Calculated properties

compound & system & method & remark & PL FWHM (0 K, hole capture, initial charge +1) [eV] \\
\hline
m-hafnium dioxide & C_O, O site surrounded by 3 Hf atoms averaging 2.08 Å away, m_tot(q = +2) = 0 μB, m_tot(q = +1) = 1 μB, q = +2 not in its ground-state configuration & DFT (r2SCAN) & one charge is never the lowest (negative U); the spin is unsure; a lower electronic state was found; the host also self-traps holes; such values missed their lab check & 0.53 \\